First-principles data

According to revTPSS, a neutral Cu interstitial in Ga2Al4P3Sb3 (Pm) (48-atom cell, from the pure elements) (remark: doubtful: it includes the strain energy of another functional's geometry) has a formation energy of 1.39 eV.

At the DFT (LDA) level, Al substituting for Pd in PdNiGe (P4/nmm) (1 in 8) (remark: doubtful: it includes the strain energy of another functional's geometry) shows a substitution energy of 1.56 eV.

According to r2SCAN+rVV10+SOC, titanium-site vanadium in tetragonal Ti2Rh4Ni2B (I4/mmm) (sublattice concentration 1/8) has a substitution energy of 1.59 eV.

According to r2SCAN+SOC, tetragonal Y3AgZn2 (P4/mmm) has a formation energy of -0.39 eV per atom.

At the PET-OMAD-S (machine-learned potential) level, gallium-site tin in hexagonal Sc3GaO (P6_3/mmc) (sublattice concentration 1/6) shows a substitution energy of -0.41 eV.

At the r2SCAN+D3(BJ) level, monoclinic aluminum monoselenide (AlSe) (Cm) shows a volume of 24.9 Å³ per atom.

According to DFT (PBEsol), rhombohedral Hf6Zn7(10-11) surface (R-3m) (4.4 Å thick) has a density of states within about 0.2 eV of the Fermi level of 0.898 states/eV per atom.

According to SevenNet-l3i5 (machine-learned potential), monoclinic K2NaInI4 (P2/m) has a shear modulus (Hill average) of 4.20 GPa, a Young's modulus (Hill average) of 11.30 GPa and a Poisson's ratio (Hill average) of 0.346.